DFT results

We ran DFT-HSE06 on N on O's site next to N on O's site in hexagonal La2O3 (space group P-3m1) (charge +1, spin 1/2, on the O site with 6 La at a mean 2.73 Å and the O site with 4 La at a mean 2.39 Å, about Cs symmetry, nucleus: La with 6 O at 2.35 to 2.78 Å and 1 N at 2.65 Å, 2.65 Å from the atom with the most spin) (remark: this charge is never the stable one; the isotropic part lacks core polarization) and found that its smallest-magnitude principal value of the ¹³⁹La hyperfine tensor is 46.3 MHz, its ¹³⁹La A-tensor principal component (intermediate in magnitude) is 46.5 MHz and its ¹³⁹La A-tensor principal component (largest in magnitude) is 86.9 MHz.